| formula | symmetry | system | method | remark | result |
|---|---|---|---|---|---|
| Cd5S2Se3 | I4/mmm | - | PET-MAD-S 1.6 (machine-learned potential) | - | formation energy per atom -0.69 eV per atom |
| HfTa₂SiC₄ | R3m, #160 | - | r²SCAN | - | formation energy per atom -0.44 eV per atom |
| Mo₂Co₃Si Laves phase | - | constrained to the Mn₂Co₃Si lattice | SOGGA | - | density of states within about 0.4 eV of the Fermi energy 1.092 states/eV per atom |
| CaIn₂S₄ | R3m, #160 | - | TM | doubtful: it includes the strain energy of another functional's geometry | formation energy per atom -0.92 eV per atom |